DFT results

compound; case; method; remark; C_Q (e²qQ/h) of ¹⁷O [MHz]; η (EFG)
amorphous InGaZnO4 of low density (5.53 g/cm³); O atom (bonded to 2 In and 1 Ga at 1.81 to 2.17 Å), defect-free, quenched sample 6; r2SCAN; "such values missed their lab check; a learned potential made the glass"; 4.88; 0.31